Calculated properties

Ir8SbAs23 (Pm, No. 6), (010)-oriented surface by DFT (r2SCAN) -> surface energy 1.20 J m⁻²
Y3CBi (Pm-3m, No. 221), (100)-oriented surface by DFT (r2SCAN) -> surface energy 0.78 J m⁻²